DFT results

crystal	case	theory	remark	electron affinity [eV]
GeBi2Se2Te2	freestanding sheet	DFT-PBE	doubtful	5.5
SnSSe	freestanding sheet	DFT-HSE06	-	5.0